| Crystal | System | Method | Remark | Site-projected s spin magnetisation (PAW sphere) [electrons] | p-orbital spin population in the atom's PAW sphere [electrons] | d-orbital spin population in the atom's PAW sphere [electrons] |
|---|---|---|---|---|---|---|
| amorphous InGaZnO4 (cooled at 270 K/ps) | Ga atom (neighbours O at 1.83, 1.83 and 1.88 Å; nearest metal Zn at 2.83 Å; 1.61 Å from the defect) with the most spin in its sphere at an O vacancy (charge +1; the missing O was bonded to 1 In, 1 Ga and 2 Zn; nearest metals Ga at 1.6 Å, Zn at 2.1 Å, In at 2.3 Å, Zn at 2.7 Å and Ga at 3.4 Å) | r2SCAN | a learned potential made the glass; the structure isn't a minimum in HSE06; this form is never the stable one in HSE06 | 0.088 | 0.104 | 0.005 |